First-principles data

rock salt indium nitride, under biaxial strain of -0.8% in the (001) plane | SevenNet-l3i5 (machine-learned potential) | frequency of the lowest Γ-point optical mode (negative values denote imaginary frequencies) 225.1 cm⁻¹
Y₂ScAlO₆ (space group #148), ε_[0001] = +1.6%, uniaxial | SevenNet-l3i5 (machine-learned potential) | frequency of the lowest Γ-point optical mode (negative values denote imaginary frequencies) 107.3 cm⁻¹